Simulation summary

formula	space group	case	method	result
HfO2	Pca21	+2% biaxial strain in the (001) plane, other dimensions held	SevenNet-0 (machine-learned potential)	energy relative to the unstrained cell 12.30 meV/atom; mean in-plane stress, positive in tension 7.619 GPa
3C-GeC	-	biaxially strained by -1.5% in the (110) plane	GLLB-SC	hole mass (harmonic mean over directions) 0.360 m_e
WMo3S8	-	two-dimensional (2D) nanosheet, uniaxial Δa/a0 = +4.5%, with a the shortest lattice vector	r2SCAN	lattice constant a 3.327 Å; lattice constant b 10.90 Å; mean distance to the nearest neighbour 2.392 Å; height between the outermost atoms 3.077 Å; shortest distance from W to its first shell of neighbours 2.387 Å; longest distance from W to its first shell of neighbours 2.434 Å
ZrSe2	-	two-dimensional (2D) nanosheet	r2SCAN	electron affinity 5.15 eV